Calculated properties

When ClGaSe (space group P21/m) (with the lattice vectors of GaSCl) is calculated with r2SCAN+D3(BJ), the theoretical bandgap energy is 2.59 eV.

We ran EAM (force field) on Ni2PtCo (space group P4/mmm) and found that its bulk modulus B0 is 204 GPa.

We ran r²SCAN on Nb5Ru3 (space group P4/mmm) and found that its ρ is 9.745 g/cm^3, its average nearest-neighbour interatomic distance is 2.745 Å, its lattice parameter a is 3.183 Å, its cell length c is 12.91 Å and its average first-shell bond length around the Nb site is 2.938 Å.

When BInPSb (space group R3m) is calculated with LDA+SOC (remark: doubtful: the gap is so narrow that the bands may be inverted), the CBM effective mass is 0.31 m0.